## amorphous Al₂O₃ surface bearing 7.2 OH groups per nm², Mo(CO)6 adsorbed on a full inhibitor layer of methanesulfonic acid (bound by MeSO3H + OH* → CH3SO3* + H2O; 3.6 per nm²), 1.11 nm² cell, gas at 10 Pa
transition-state theory on HSE06-D3(BJ)//r²SCAN+rVV10 results
remark: not checked against measurements; one patch of a glass that a learned potential made; the slab has a lower form; with estimated vibrations
log10(equilibrium coverage) of the molecularly adsorbed species at 250 °C, as a fraction of sites and with reactions neglected: -8.1

## NH₂/NH-terminated amorphous Si₃N₄ (4.3 NH₂/nm², 4.3 NH/nm²), bis(ethylcyclopentadienyl)ruthenium adsorbed on a full inhibitor layer of butylamine (bound by BuNH2 → C4H11N*; 1.7 per nm²), 1.16 nm² cell, gas at 10 Pa
transition-state theory on optB88-vdW//r²SCAN+rVV10 results
remark: not checked against measurements; one patch of a glass that a learned potential made; the reference layer relaxed to a lower form; the slab has a lower form; with estimated vibrations
log10(equilibrium coverage) of the molecularly adsorbed species at 250 °C, as a fraction of sites and with reactions neglected: -2.0

## amorphous TiO₂ surface bearing 4.1 OH groups per nm², tetrakis(dimethylamido)titanium adsorbed on a full inhibitor layer of (dimethylamino)trimethylsilane (bound by SiMe3(NMe2) + H* → SiC3H9* + C2H7N; 3.4 per nm²), 1.46 nm² cell, gas at 10 Pa
transition-state theory on rev-vdW-DF2//r²SCAN+rVV10 results
remark: not checked against measurements; one patch of a glass that a learned potential made; with estimated vibrations
log10(equilibrium coverage) of the molecularly adsorbed species at 250 °C, as a fraction of sites and with reactions neglected: -10.1

## amorphous SiO2 with 4.1 OH per nm², RuO4 adsorbed, 1.45 nm² cell, gas at 10 Pa
transition-state theory on HSE06-D3(BJ)//r²SCAN+rVV10 results
remark: not checked against measurements; one patch of a glass that a learned potential made; the slab has a lower form
log10(equilibrium coverage) of the molecularly adsorbed species at 250 °C, as a fraction of sites and with reactions neglected: -5.4

## Cu₂O(100) slab with 5.6 bridge-bonded OH per nm² (native Cu oxide model), tetraisopropoxohafnium adsorbed, 1.43 nm² cell, gas at 10 Pa
transition-state theory on optB88-vdW//r²SCAN+rVV10 results
remark: not checked against measurements; crowded by its periodic images; includes a rearrangement of the surface
log10(equilibrium coverage) of the molecularly adsorbed species at 250 °C, as a fraction of sites and with reactions neglected: -1.9

## bare tungsten(110), tetrakis(dimethylamido)hafnium adsorbed on a full inhibitor layer of methoxytrimethylsilane (bound by SiMe3(OMe) → SiC4H11O* + ½ H2; 2.7 per nm²), less one molecule per cell,, 1.48 nm² cell, gas at 10 Pa
transition-state theory on optB88-vdW//r²SCAN+rVV10 results
remark: not checked against measurements; its electronic state is in doubt; with estimated vibrations
log10(equilibrium coverage) of the molecularly adsorbed species at 250 °C, as a fraction of sites and with reactions neglected: -3.5

## bare Co(0001), HfCl4 adsorbed on a full inhibitor layer of (dimethylamino)trimethylsilane (bound by SiMe3(NMe2) → SiC5H14N* + ½ H2; 2.0 per nm²), less one molecule per cell,, 1.47 nm² cell, gas at 10 Pa
transition-state theory on rev-vdW-DF2//r²SCAN+rVV10 results
remark: not checked against measurements; with estimated vibrations
log10(equilibrium coverage) of the molecularly adsorbed species at 250 °C, as a fraction of sites and with reactions neglected: 0.0

## amorphous WO3 with 4.1 OH per nm² (a model of tungsten's native oxide), (cyclopentadienyl)trimethoxohafnium adsorbed, 1.46 nm² cell, gas at 10 Pa
transition-state theory on HSE06-D3(BJ)//r²SCAN+rVV10 results
remark: not checked against measurements; a structure isn't fully relaxed; one patch of a glass that a learned potential made; the adsorbed molecule has a nearly broken bond
log10(equilibrium coverage) of the molecularly adsorbed species at 250 °C, as a fraction of sites and with reactions neglected: -4.0

## bare Cu(111), HfCl4 adsorbed on a full inhibitor layer of 2,2,6,6-tetramethyl-3,5-heptanedione (enol) (bound by Hthd → C11H19O2* + ½ H2; 1.3 per nm²), less one molecule per cell,, 1.48 nm² cell, gas at 10 Pa
transition-state theory on r²SCAN+rVV10 results
remark: not checked against measurements; with estimated vibrations
log10(equilibrium coverage) of the molecularly adsorbed species at 250 °C, as a fraction of sites and with reactions neglected: 0.0

## pristine RuO₂(110), aniline adsorbed, 1.18 nm² cell, gas at 10 Pa
transition-state theory on rev-vdW-DF2//r²SCAN+rVV10 results
remark: this method missed its lab check on desorption; its electronic state is in doubt; r2SCAN+rVV10's magnetism here may be an artefact
log10(equilibrium coverage) of the molecularly adsorbed species at 250 °C, as a fraction of sites and with reactions neglected: 0.0

## Si(100) (2×1) reconstructed surface with every dimer atom capped by one H, pyridine adsorbed, 1.18 nm² cell, gas at 10 Pa
transition-state theory on ωB97M-V//r²SCAN+rVV10 results
remark: not checked against measurements
log10(equilibrium coverage) of the molecularly adsorbed species at 250 °C, as a fraction of sites and with reactions neglected: -8.9

## hydroxylated m-ZrO₂(-111) surface (4.5 bridging OH/nm²), tetrakis(dimethylamido)hafnium adsorbed on a full inhibitor layer of butylphosphonic acid (bound by BuPO3H2 + OH* → PC4H10O3* + H2O; 4.5 per nm²), 1.33 nm² cell, gas at 10 Pa
transition-state theory on rev-vdW-DF2//r²SCAN+rVV10 results
remark: not checked against measurements; the reference layer relaxed to a lower form; with estimated vibrations
log10(equilibrium coverage) of the molecularly adsorbed species at 250 °C, as a fraction of sites and with reactions neglected: -10.1

## bare Mo(110), trimethylindium adsorbed on a full inhibitor layer of butanethiol (bound by BuSH → C4H9S* + ½ H2; 5.9 per nm²), 1.54 nm² cell, gas at 10 Pa
transition-state theory on rev-vdW-DF2//r²SCAN+rVV10 results
remark: not checked against measurements; with estimated vibrations
log10(equilibrium coverage) of the molecularly adsorbed species at 250 °C, as a fraction of sites and with reactions neglected: -9.6

## bare ruthenium(0001), (ethylcyclopentadienyl)(pyrrolyl)ruthenium adsorbed on a full inhibitor layer of acetic acid (bound by AcOH → C2H3O2* + ½ H2; 7.6 per nm²), less one molecule per cell,, 1.57 nm² cell, gas at 10 Pa
transition-state theory on rev-vdW-DF2//r²SCAN+rVV10 results
remark: not checked against measurements; with estimated vibrations
log10(equilibrium coverage) of the molecularly adsorbed species at 250 °C, as a fraction of sites and with reactions neglected: -9.9

## pristine TiN(100), MoCl5 adsorbed on a full inhibitor layer of 1,2,4-triazole (bound by triazole → C2H2N3* + ½ H2; 5.6 per nm²), 1.78 nm² cell, gas at 10 Pa
transition-state theory on rev-vdW-DF2//r²SCAN+rVV10 results
remark: not checked against measurements; its electronic state is in doubt; with estimated vibrations
log10(equilibrium coverage) of the molecularly adsorbed species at 400 °C, as a fraction of sites and with reactions neglected: -6.6

## amorphous Ta2O5 with 4.7 OH per nm², MoO2Cl2 adsorbed on a full inhibitor layer of butanethiol (bound by BuSH + OH* → C4H9S* + H2O; 3.1 per nm²), 1.27 nm² cell, gas at 10 Pa
transition-state theory on r²SCAN+rVV10 results
remark: not checked against measurements; one patch of a glass that a learned potential made; the slab has a lower form; with estimated vibrations
log10(equilibrium coverage) of the molecularly adsorbed species at 400 °C, as a fraction of sites and with reactions neglected: -7.4